HgS3Zn2 [Cm]; DFT-PBEsol; volume 21.1 Å³/atom